Calculated properties

We ran r2SCAN+D3(BJ) on a free-standing 2D crystal of Ni5AsTe2 (I4/mmm, #139) (1 layer) and found that its D(E) averaged from about 0.2 eV below to about 0.2 eV above E_F is 0.676 states/eV per atom.
When a (110) slab of ordered W0.5Mo0.5Ge2 (P4/mmm, #123) (4.7 Å film) is calculated with HSE06, the D(E) averaged from about 0.2 eV below to about 0.2 eV above E_F is 0.500 states/eV per atom.